monoclinic InCrAg2O4 in C2/m | GGA-PBEsol (remark: not the ground state) | enthalpy of formation -1.2 eV/atom
trigonal WSnSe2Te2 in P3m1 | rVV10 | enthalpy of formation -0.1 eV/atom
Ga2Al2PAs3 in Fmm2 | GGA-PBEsol | enthalpy of formation -0.4 eV/atom
cubic NbLi3S4 in P-43m | DFT-LDA (remark: doubtful: it includes the strain energy of another functional's geometry) | enthalpy of formation -1.2 eV/atom
WHfSi2 in P21/m | PET-OMat-S (machine-learned potential) | enthalpy of formation -0.4 eV/atom
YC6 in R-3m | r2SCAN+SOC | enthalpy of formation -0.1 eV/atom
orthorhombic LiRbH2I4 in I222 | DFT-LDA | enthalpy of formation -1.0 eV/atom
TaTiW2 in P2/m | r2SCAN meta-GGA | enthalpy of formation 0.0 eV/atom
tetragonal MgGaZn2Li in I-4m2 | GGA-PBEsol | enthalpy of formation 0.0 eV/atom
Mg4SeTe3 in Pm | r2SCAN meta-GGA | enthalpy of formation -1.1 eV/atom
BaPbO3 in Imma | r2SCAN meta-GGA | enthalpy of formation -1.9 eV/atom
monoclinic SnPbTeSe in P21/m | LAK (remark: doubtful: it includes the strain energy of another functional's geometry) | enthalpy of formation -0.4 eV/atom
ZnGa2Se4 in P-42m | TM | enthalpy of formation -0.6 eV/atom
AgCuHgGeSe4 in I-4 | PET-MAD-S 1.6+D3(BJ) (machine-learned potential) | enthalpy of formation -0.3 eV/atom
cubic Ga3Ge in Fm-3m | GGA-PBEsol | enthalpy of formation 0.1 eV/atom
Hf2NbTe2 in I4/mmm | rVV10 | enthalpy of formation -0.5 eV/atom
orthorhombic VNb2B4 in Immm | GGA-PBEsol | enthalpy of formation -0.8 eV/atom
Ga2AlPAs2 in I-4m2 | PET-OMAD-S (machine-learned potential) | enthalpy of formation -0.4 eV/atom
monoclinic InLi5O4 in C2/m | r2SCAN+D3(BJ) (remark: doubtful: it includes the strain energy of another functional's geometry) | enthalpy of formation -1.9 eV/atom
Sr3Tl2As4 in C2/m | PET-OMAD-S (machine-learned potential) | enthalpy of formation -0.7 eV/atom
tetragonal ZrHf3Ge4Sb4 in I4mm | r2SCAN+SOC | enthalpy of formation -0.6 eV/atom
tetragonal Ga3InSc4Sr4 in I4mm | PET-MAD-S 1.6 (machine-learned potential) | enthalpy of formation -0.5 eV/atom
orthorhombic SnCaBaO4 in Cmcm | SevenNet-0 (machine-learned potential) | enthalpy of formation -2.3 eV/atom
orthorhombic CdCuKS2 in Cmme | r2SCAN meta-GGA | enthalpy of formation -0.9 eV/atom